Simulation summary

According to PBEsol, Rh2Pt7 (Fmmm) (in the Co2Pt7 lattice) has an elastic-constant Debye temperature TD of 317.8 K. According to PBEsol, LiTaTe2 (P63/mmc) has an elastic-constant Debye temperature TD of 247.4 K. According to AM05, RbScTe2 (R-3m) has an elastic-constant Debye temperature TD of 200.1 K. According to PET-OMat-S (machine-learned potential), MgY2Ag (Fm-3m) has an elastic-constant Debye temperature TD of 237.8 K.